Simulation summary

At the derived from the RPA on formation and cohesion (on r²SCAN's orbitals) level, H7 Hf1 Y2 [P-3m1, no. 164] shows a RPA formation energy per H atom of -0.84 eV.
At the r2SCAN level, SrInAlO4 [P4122] shows a density of 5.36 g/cm3, an energy above the lowest-energy combination of other phases of 261 meV/atom and an E_coh of 5.26 eV atom⁻¹.
According to HSE06, iron(II) molybdate (FeMoO4) [I41md, no. 109] has a computed bandgap of 1.61 eV.
According to r²SCAN+rVV10, the F13 In1 Zr3 (0001) surface [P-3m1, no. 164] has a surface energy γ of 0.15 J/m2.
At the r²SCAN+rVV10 level, O7 Sb1 V1 Zr1 [Cc, no. 9] shows a density of 4.64 g/cm3, an energy above the lowest-energy combination of other phases of 35 meV/atom and an E_coh of 5.88 eV atom⁻¹.
According to the RPA on the bulk modulus (on r²SCAN's orbitals), B12 Co2 Ti5 [Immm, no. 71] has a random phase approximation (RPA) bulk modulus B of 257 GPa.
At the r2SCAN level, the L12 Ni3Ge (111) surface [Pm-3m, no. 221] shows a surface energy γ of 1.81 J/m2.
At the r2SCAN level, Br2 Hf2 Te1 [P63/mmc, no. 194] shows a modulus of rigidity of 16 GPa and a Young's modulus E of 40 GPa.
According to r2SCAN, Co5 Pd3 [R-3m, no. 166] has a volume per atom of 12.6 Å^3/atom.
At the r²SCAN+rVV10 level, Bi1 C2 Cu1 O6 [P21, no. 4] shows a computed direct gap Eg^dir of 2.03 eV.
At the r2SCAN level, Ba1 Mo1 S3 [P21/m, no. 11] shows a density of 4.20 g/cm3.
According to r²SCAN+rVV10, ordered Hg0.5Zn0.5S [I-42d, no. 122] has a net spin moment of 0.00 μB/atom.
At the derived from VASP (r²SCAN) and from the RPA on formation and cohesion (on r²SCAN's orbitals) level, N2 O1 Sc2 V1 [Immm, no. 71] shows a formation energy difference (RPA − DFT) of 0.15 eV atom⁻¹.
According to r2SCAN, B3 Fe5 [I4/mcm, no. 140] has an energy advantage of parallel spin alignment over the best alternative arrangement of 103 meV per magnetic atom.
At the r²SCAN+rVV10 level, Bi1 O5 Ru2 [P21/m, no. 11] shows a volume per atom of 11.7 Å^3/atom.
According to r²SCAN+rVV10, Bi3 La1 O6 [P-1, no. 2] has a computed bandgap of 1.83 eV.
According to r2SCAN, Co3 Ni5 Sc2 [P3m1, no. 156] (remark: the magnetic order is undecided) has a site magnetic moment (max.) of 1.95 μ_B, a magnetic polarization J of 0.57 T, a magnitude of the spin polarisation of the Fermi-level density of states of 48 % and an energy advantage of parallel spin alignment over the best alternative arrangement of 19 meV per magnetic atom.
According to HSE06, Mg2Al2C2S [R-3m] has a computed bandgap of 2.50 eV.
According to r2SCAN, BaVSe4 [P31c] has a computed direct gap Eg^dir of 0.59 eV.
At the r2SCAN level, Fe8 Sc1 Ti7 [Pm-3m, no. 221] shows a formation energy per atom of -0.18 eV atom⁻¹.
At the r2SCAN level, the (10-1) surface of La10ThCoNiSb11 [P1] shows a surface energy γ of 0.92 J/m2.
At the r²SCAN+rVV10 level, CeScCdH7 [C2/m] shows a volume per atom of 9.9 Å^3/atom.
At the r²SCAN+U level, Mn2 Mo1 O6 [Pnma, no. 62] shows a density of 4.99 g/cm3 and an energy above the lowest-energy combination of other phases of 11 meV/atom.
At the r2SCAN level, Fe1 N4 Sr3 Y1 [P21/m, no. 11] shows a formation energy per atom of -1.01 eV atom⁻¹.